Compound	System	Method	Remark	Result
a-InGaZnO₄ (low density, 4.75 g/cc)	O atom (bonded to 1 In, 1 Ga and 1 Zn; 3.48 Å from the defect) at an O vacancy (charge 0; the missing O was bonded to 1 Ga and 2 Zn; nearest metals Ga at 1.5 Å, Zn at 1.7 Å, Zn at 2.8 Å, In at 3.1 Å and Ga at 3.6 Å)	LAK on r2SCAN geometries	such values missed their lab check; a learned potential made the glass	electric quadrupole coupling constant C_Q of the O-17 nucleus 4.04 MHz
EtOH adsorbed on α-cristobalite SiO2(101) with 4.9 Si-CH3 per nm²	coverage 0.61 per nm², intact	r2SCAN+rVV10	-	net QTAIM charge of the adsorbate -0.01 e; change in vacuum level on adsorption 0.02 eV